Calculated properties

| Crystal | Case | Theory | Remark | Harm. freq. [cm^-1] | ω_harm (D in place of H) [cm^-1] |
|---|---|---|---|---|---|
| hydroxylated α-cristobalite SiO₂(101) (single silanols, 4.9 OH/nm²) | band of the O-H stretch of weakly hydrogen-bonded OH bonded to Si (one mode per cell) at the reacting site after the step O-H* + Si(nPr)(OMe)3 → O-Si(OMe)3* + C3H8, slab model with a cell area of 1.6 nm² | r2SCAN+rVV10 | such values missed their lab check in r2SCAN+rVV10; the product may have lower forms | 3725 | 2713 |